Calculated properties

α-cristobalite SiO2(101) surface with 4.9 single silanol groups per nm², loss peak (mostly the O-H stretch of OH bonded to Si) in the infrared difference spectrum (after less before, reacting groups only, field normal to the surface, 20 cm-1 line width) of the step O-SiMe3* + ZnEt2 → O-ZnEt* + SiMe3Et (earlier: SiMe3(NMe2) binds at O-H and loses NMe2 as HNMe2), 1.6 nm² cell | r2SCAN+rVV10 (remark: such values missed their lab check in r2SCAN+rVV10; the product may have lower forms) | harmonic wavenumber: 3783 cm-1